Simulation summary

With optB86b-vdW, we obtain for a parallel bilayer of SnS2 on GaSe in AbbA CaB stacking (sites lettered from the bottom, anions in capitals, strained to a common lattice) (remark: not checked against measurements; sensitive to the choice of valence shells) an energy measured from the AbbA BcA stacking sequence of 7.05 meV per unit cell and a distance from the top atomic plane of the lower layer to the bottom atomic plane of the upper layer of 3.093 Å.
Calculations on a parallel bilayer of HfS2 on GaS with its upper layer shifted 5/6 of the cell's long diagonal from AbbA AbC stacking (sites lettered from the bottom, anions in capitals, strained to a common lattice, AbbA BcA is at 1/3) with r2SCAN+rVV10 (remark: not checked against measurements) yield an energy measured from the AbbA BcA stacking sequence of 44.33 meV per unit cell, a distance from the top atomic plane of the lower layer to the bottom atomic plane of the upper layer of 3.454 Å and a Δφ (electrostatic potential in vacuum, above minus below) of -68.8 mV.